DFT results

DFT (PBEsol) gives O substituting for N (next to 1 Al and 3 Ga) in ordered Ga1.5Al0.5NP (space group P3m1, trigonal) (1 in 8) a DOS near E_F (about ±0.4 eV) of 0.081 states/eV per atom.
PW91 predicts that a neutral La antisite on the Ga site in Al2GaLa2As (space group Imm2, orthorhombic) (30-atom cell) has a DOS near E_F (about ±0.4 eV) of 0.448 states/eV per atom.
DFT (PBEsol) gives Nb8CN5 (space group C222, orthorhombic) a DOS near E_F (about ±0.4 eV) of 0.417 states/eV per atom.
DFT (PBE) predicts that S substituting for N (site 1 of 6) in Nb3TiHf2N6 (space group P3m1, trigonal) (1 in 24) has a DOS near E_F (about ±0.4 eV) of 0.335 states/eV per atom.
DFT (PBEsol) predicts that W substituting for Ti in ZrTiH2 (space group Pmmm) (1 in 8) has a DOS near E_F (about ±0.4 eV) of 0.583 states/eV per atom.
AM05 gives Sn substituting for Sc (next to 4 As and 2 Se) in ZrSc2As2Se2 (space group Pmmm, orthorhombic) (under +4.5% of biaxial strain in the (010) plane ({001} on the underlying tetragonal axes), 25% Sn) a DOS near E_F (about ±0.4 eV) of 0.326 states/eV per atom.
DFT (PBEsol) gives a neutral Ta antisite on the W site in WTa3N4 (space group P-6m2, hexagonal) (32-atom cell) a DOS near E_F (about ±0.4 eV) of 0.217 states/eV per atom.
optB88-vdW gives As substituting for Ge (next to 1 Co, 6 Ge and 3 Ru) in NiCoRuGe6 (space group P3m1, trigonal) (1 in 24) a DOS near E_F (about ±0.4 eV) of 0.486 states/eV per atom.
DFT (PBE) gives AgCu2Sn (space group Pmm2) a DOS near E_F (about ±0.4 eV) of 0.268 states/eV per atom.
r2SCAN+SOC gives Ta substituting for Th in Ga2Th (space group P6/mmm, hexagonal) (1 in 8) (remark: doubtful) a DOS near E_F (about ±0.4 eV) of 0.354 states/eV per atom.
PBE+D3(BJ) predicts that a neutral Se monovacancy (next to 2 Ti and 1 Zr) in ordered Zr0.5Ti0.5Se2 (space group P2/m, monoclinic) (under +2.4% of biaxial strain in the (100) plane, 24-atom cell) has a DOS near E_F (about ±0.4 eV) of 0.374 states/eV per atom.
rSCAN predicts that In substituting for Al in Al4RhCo3 (space group Im-3m, cubic) (1 in 16) (remark: doubtful) has a DOS near E_F (about ±0.4 eV) of 0.395 states/eV per atom.
DFT (PBE) gives Ti2TaBa3O9 (space group P4/mmm, tetragonal) a DOS near E_F (about ±0.4 eV) of 0.195 states/eV per atom.
DFT-LDA gives La2ScTl9 (space group P-3m1) a DOS near E_F (about ±0.4 eV) of 0.539 states/eV per atom.
DFT (PBE) gives Al6WTi (space group C2/m, monoclinic) a DOS near E_F (about ±0.4 eV) of 0.304 states/eV per atom.
DFT (PBE) predicts that a neutral Zr vacancy (next to 2 C and 4 N) in Zr2CN (space group Pmmm) (under +3% of biaxial strain in the (100) plane ({110} on the underlying cubic axes), 32-atom cell) has a DOS near E_F (about ±0.4 eV) of 0.207 states/eV per atom.
revPBE gives a neutral W antisite on the Ti site (site 1 of 2) in W3Ti2CN4 (space group P3m1, trigonal) (40-atom cell) a DOS near E_F (about ±0.4 eV) of 0.322 states/eV per atom.
DFT-LDA predicts that a Fe substitutional in fcc Ir (1 in 27) has a DOS near E_F (about ±0.4 eV) of 0.894 states/eV per atom, a spin polarization near the Fermi level of 2.79 %, a net magnetic moment of the simulation cell (spin only) of 1.18 μ_B and a maximum local spin moment of 1.648 μ_B.
r2SCAN+D3(BJ) predicts that the neutral O interstitial in Ta2BP (space group R-3m, rhombohedral) (28-atom cell) has a DOS near E_F (about ±0.4 eV) of 0.329 states/eV per atom.
r2SCAN meta-GGA predicts that pyrite CuS2 has a DOS near E_F (about ±0.4 eV) of 0.493 states/eV per atom.
r2SCAN meta-GGA predicts that Sr substituting for La in rock-salt LaAs (space group Fm-3m, cubic) (1 in 27) (remark: doubtful) has a DOS near E_F (about ±0.4 eV) of 0.145 states/eV per atom.
DFT (PBE) predicts that a neutral Te monovacancy in CsTeSeO6 (space group Imma, orthorhombic) (36-atom cell) (remark: doubtful) has a DOS near E_F (about ±0.4 eV) of 0.333 states/eV per atom.
DFT (PBE) predicts that a neutral Al vacancy (10-fold site) in BaFe2Al9 (space group P6/mmm) (24-atom cell) has a DOS near E_F (about ±0.4 eV) of 0.540 states/eV per atom.
DFT (PBEsol) gives Ti substituting for Sc in cubic Laves phase Ir2Sc (1 in 8) a DOS near E_F (about ±0.4 eV) of 0.827 states/eV per atom.